Task: estimate the HSE06 result for Ba2SrIrO6 in C2/m.
Answer: mean distance from Ba to its 5 nearest neighbours 2.770 Å and mean distance from Sr to its 5 nearest neighbours 2.410 Å

Task: estimate the r²SCAN result for a neutral Ag-on-Co antisite in Co2AgZn9 in P4/mmm (48-atom cell).
Answer: mean outward shift of the defect site's first shell of neighbours 0.098 Å and largest shift of a host atom 0.130 Å

Task: estimate the optB86b-vdW result for the Hf_Cu defect in 2H beta-CuCNS (site fraction 1/8) (remark: doubtful: it includes the strain energy of another functional's geometry).
Answer: substitution energy 2.09 eV

Q: What does r²SCAN+D3(BJ)-ATM give for a neutral Sc-on-Zn antisite in ScPtZn in Cmcm (36-atom cell)?
A: The density of states within about 0.4 eV of the Fermi level is 0.469 states/eV per atom.

Task: estimate the LDA result for YAgS2 in P2/m, #10.
Answer: hole mass (harmonic mean over directions) 0.374 m_e

Q: What does r²SCAN+D3(BJ)-ATM give for a (10-11) slab of Ti4C in R-3m, #166 (5.1 Å thin film)?
A: The work function is 3.75 eV.

Q: What does r²SCAN give for ThIr2Ge2 in Cmme, #67?
A: The lattice constant a is 6.016 Å, the lattice constant b is 6.025 Å and the lattice constant c is 10.13 Å.

Task: estimate the N12 result for a neutral H vacancy in SrHOI in C2/m (32-atom cell, from the pure elements) (remark: doubtful: it includes the strain energy of another functional's geometry).
Answer: formation energy 2.84 eV